First-principles data

| Formula | Space group | System | Method | Remark | Electron effective mass [mₑ] |
|---|---|---|---|---|---|
| Al4Sb3P | P-43m | +1% [111] uniaxial strain | WC | - | 0.20 |
| LaZrNO2 | Pmma | - | r2SCAN | - | 0.55 |
| Hf2S3Se | P3m1 | +1.12% shear deformation between [0001] and [11-20] | PBE+D3(BJ) | doubtful | 0.57 |
| BiSbTe3 | - | sheet | GLLB-SC | - | 0.11 |